r2SCAN+SOC run on monoclinic TaTi3C2 (Pm) finished: cell volume per atom = 13.3 Å^3/atom
PBEsol run on trigonal LaAl2Si2 (P-3m1) finished: cell volume per atom = 21.3 Å^3/atom